Simulation summary

According to RPBE, osmium (0001) held at 50 °C under a pressure of 1000 Pa has a lowest energy of exchange with the subsurface layer of 0.00 eV, an activation barrier for the O + H reaction of 1.67 eV and an OH + H reaction barrier of 0.80 eV.